[r²SCAN] manganese at the (20-21)[1-210] symmetric tilt grain boundary in hcp ruthenium, solute on the Ru site 2.2 Å away from the interface plane, boundary area of 0.72 nm² per solute atom (remark: this method missed its lab check): segregation energy from a substitutional site in bulk Ru (negative if bound) = -0.12 eV
[PBEsol] tin at the (0001)/(0001) ruthenium–titanium coincidence interface, one impurity atom per 1.01 nm², near-coincidence match of 16:13 surface cells, in-plane rotation 13.9°, misfit accommodated by straining the titanium 2.2% and 2.2% (remark: not checked against measurements; an idealized interface, with no sites tried inside the Ti): segregation energy from a substitutional site in bulk Ru (negative if bound) (most stable site) = -0.69 eV
[RPBE] Zr at the Ru(0001)/TiN(111) coincidence interface with Ti-terminated TiN, areal solute density 1/1.01 nm⁻², commensurate 16:13 surface cells, θ = 13.9°, ε(TiN) = 0.3%, 0.3% (remark: not checked against measurements; an idealized interface, with no sites tried inside the TiN): segregation energy from a substitutional site in bulk Ru (negative if bound) (most stable site) = -0.29 eV